Simulation summary

According to DFT-r2SCAN, IrCoHfSc (110) (space group F-43m) (IrCoHfSc termination above IrCoHfSc) has a work function of 4.17 eV.
At the DFT-r2SCAN level, Ni₂YB₂C (101) (space group I4/mmm) (Y termination above Ni) shows a work function of 2.56 eV.
According to DFT-r2SCAN, NiYSi (100) (space group Pnma) (Y termination above NiSi) has a work function of 2.37 eV.
According to DFT-r2SCAN, Magnéli phase V₅O₉ (10-1) (space group P-1) (O termination above O, O and 2 V) has a work function of 4.91 eV.
According to DFT-r2SCAN, ordered NiGe₀.₅Si₀.₅ (010) (space group Pmc2₁) (Si termination above Ni) has a work function of 4.53 eV.
As measured, Cu2O (Pn-3m) has a work function of 4.9 eV (photoemission spectroscopy). According to DFT-r2SCAN, Cu₂O (120) (space group P2₁/m) (2 Cu termination above O) has a work function of 4.84 eV.
At the DFT-r2SCAN level, In₃Ca₈ (010) (space group P-1) (a half-occupied layer of Ca termination above In and 2 Ca) shows a work function of 3.08 eV.
According to DFT-r2SCAN, the (100) surface of FeCo2Ge2 (space group Pmma) (ending in Fe (out of FeCo) over CoGe2) has a work function of 3.97 eV.
At the DFT-r2SCAN level, Ru₃W (10-11) (space group P-6m2) (Ru termination above Ru and Ru) shows a work function of 4.79 eV.
At the DFT-r2SCAN level, Nb₂HfC₃ (10-11) (space group P-3m1) (a half-occupied layer of C termination above Hf) shows a work function of 3.84 eV.
At the DFT-r2SCAN level, In₃ZnLa₄ (100) (space group P4/mmm) (ZnIn (out of ZnIn₃) termination above 4 La) shows a work function of 3.51 eV.
At the DFT-r2SCAN level, Cu₄Zr₃Si₂ (11-21) (space group P-62m) (2 Si termination above 2 Zr) shows a work function of 4.28 eV.
According to DFT-r2SCAN, the (311) surface of Cu2ZnO4 (space group Fd-3m) (ending in 3 O over O) has a work function of 6.62 eV.
At the DFT-r2SCAN level, Ni₅Ca (10-11) (space group P6/mmm) (a half-occupied layer of Ni termination above Ni and Ni) shows a work function of 4.23 eV.
At the DFT-r2SCAN level, Zr₄Sc₅N₁₀ (001) (space group C2/m) (ScN termination above ScN and N) shows a work function of 2.01 eV.
At the DFT-r2SCAN level, the (11-1) surface of Sr2ScIrO6 (space group C2/m) (ending in Sr2O2 over O) shows a work function of 2.89 eV.